Q: What does r²SCAN molecular dynamics give for the recoil ejection of Ru from the surface of Ru(0001), with a quarter layer of O in hcp hollows (2×2) (Ru given 9.66 eV along the outward surface normal, 10 Ru-Ru and 1 Ru-O bonds to the rest of the surface, Δz = 1.14 Å below the highest atom, 1.01 nm² cell, 0 K, single run)?
A: The height of the Ru atom above its initial position at 127.47 fs is 3.52 Å and the height of the Ru atom above its initial position at 163.47 fs is 4.02 Å.